Simulation summary

1. substitutional K on the Hf site in amorphous Hf₄₁Si₁₁N₄₈, mean value over the sites sampled: DFT (r2SCAN) (remark: not checked against measurements; a learned potential made the glass; some hops differ from the host atom's; only 2 sites gave a value; sites were chosen for an easy hop of the host's atom) vacancy-hop activation energy relative to Hf self-diffusion (migration barrier difference minus binding energy) -1.70 eV
2. substitutional Pt on the Hf site in amorphous Hf₄₁Si₁₁N₄₈, mean value over the sites sampled: DFT (r2SCAN) (remark: not checked against measurements; a learned potential made the glass; some hops differ from the host atom's; some hops don't start from their lowest state; some hops end in hardly any well; sites were chosen for an easy hop of the host's atom) vacancy-hop activation energy relative to Hf self-diffusion (migration barrier difference minus binding energy) -0.01 eV